[r2SCAN] TaZn₈ [I4/mmm]: mean Bader basin volume (Ta) = 16.8 Å³, mean Bader basin volume (Zn) = 14.1 Å³
[r2SCAN] LiBeN2H5F4 [Pna21]: nearest neighbours (N–H) = 1.02 Å, nearest neighbours (Be–F) = 1.53 Å, nearest neighbours (Li–F) = 1.83 Å